Computed values

| crystal | symmetry | functional | remark | ΔH_mix relative to Sr2Nb2O7 (Cmc21) and Sr2Sb2O7 (Cmc21) [meV/atom] |
|---|---|---|---|---|
| Sr4Nb3SbO14 | No. 8 | SevenNet-l3i5 (machine-learned potential) | doubtful: the cell and its end members may not have kept one structure | -5.233 |
| Sr4NbSb3O14 | Cm | DFT (r2SCAN) | doubtful: the cell and its end members may not have kept one structure | -6.742 |